Simulation summary

An In atom (bonded to 6 O at 2.09 to 2.40 Å) in amorphous InGaZnO4 generated with a cooling rate of 3 K/ps (quenched structure 4, no defects) was studied in r2SCAN with semicore states (remark: such values missed their lab check, which had only other elements; a learned potential made the glass), where its quadrupole coupling C_Q of ¹¹⁵In equals -254 MHz.